DFT results

With r2SCAN molecular dynamics, we obtain for the recoil ejection of HfF5 from the surface of rearranged form of amorphous HfO2 with F, then modified (added HF: 1.7 per nm²) (10.25 eV recoil along the outward surface normal applied to HfF₅ as a unit, bridging ligands included, 1 Hf-O and 4 F-Hf surface bonds, Hf 1.84 Å beneath the topmost atom, 1.19 nm² supercell, T = 0 K, single MD trajectory, fragment taken as the kicked atoms with any ligands carried along, less any that detached) (remark: may be off, as the trajectory didn't conserve energy well; a learned potential made the glass) a normal kinetic energy of the departing fragment at 20.8 fs of 8.00 eV, a normal kinetic energy of the departing fragment at 43.3 fs of 5.28 eV, a normal kinetic energy of the departing fragment at 71.8 fs of 3.64 eV, a normal kinetic energy of the departing fragment at 103.3 fs of 3.20 eV, a normal kinetic energy of the departing fragment at 140.8 fs of 2.33 eV and a normal kinetic energy of the departing fragment at 184.3 fs of 1.56 eV.